First-principles data

We ran vdW-DF on Au2Ag7InSn2 in Amm2 and found that its electronic density of states near the Fermi level (within about 0.4 eV) is 0.295 states/eV per atom.
We ran DFT-PBEsol on Zr2Ni2P3 in P-1, #2 and found that its electronic density of states near the Fermi level (within about 0.4 eV) is 0.444 states/eV per atom.
We ran DFT-r2SCAN on the point defect Ba_Sr in SrYNi2Ge4 in C2, #5 (1 in every 4 substituted) and found that its electronic density of states near the Fermi level (within about 0.4 eV) is 0.405 states/eV per atom.
We ran DFT-HSE06 on the point defect S_i^{0} in CoAsS (cobalt sulfarsenide) in Pmn2_1, #31 (24 atoms/cell) and found that its electronic density of states near the Fermi level (within about 0.4 eV) is 0.135 states/eV per atom, its spin polarisation near the Fermi level is 77.52 %, its total spin moment m_s of the cell is 2 Bohr magnetons and its highest spin moment of any atom is 1.061 Bohr magnetons.
When the point defect Co_Si (site 6 of 9) in Sn2Si9C in P3m1, #156 (1 in every 27 substituted) is calculated with DFT (LDA), the electronic density of states near the Fermi level (within about 0.4 eV) is 0.206 states/eV per atom.
When Hf3GaN2 in P63/mmc is calculated with DFT-HSE06, the electronic density of states near the Fermi level (within about 0.4 eV) is 0.302 states/eV per atom, the Hill shear modulus is 137.3 GPa, the isotropic Young's modulus in the Voigt–Reuss–Hill (VRH) scheme is 334.1 GPa, the elastic constant C11 is 391.3 GPa, the elastic constant C12 is 97.20 GPa and the elastic constant C13 is 119.2 GPa.
When the point defect V_Co^{0} (site 4 of 4) in Hf3Co8Cu in R3m, #160 (36 atoms/cell) is calculated with DFT-r2SCAN, the electronic density of states near the Fermi level (within about 0.4 eV) is 0.830 states/eV per atom, the spin polarisation near the Fermi level is -44.85 %, the total spin moment m_s of the cell is 28.56 Bohr magnetons and the highest spin moment of any atom is 1.694 Bohr magnetons.
When Ta6Mo in I4/mmm, #139 is calculated with DFT-PBEsol, the electronic density of states near the Fermi level (within about 0.4 eV) is 1.162 states/eV per atom.